Calculated properties

Task: estimate the LAK on r²SCAN geometries result for a Zn atom (bonded to 4 O at 1.90 to 2.10 Å) in am-InGaZnO₄ (no defects, quench #3) (remark: such values missed their lab check; a learned potential made the glass).
Answer: quadrupole coupling C_Q of ⁶⁷Zn -21.7 MHz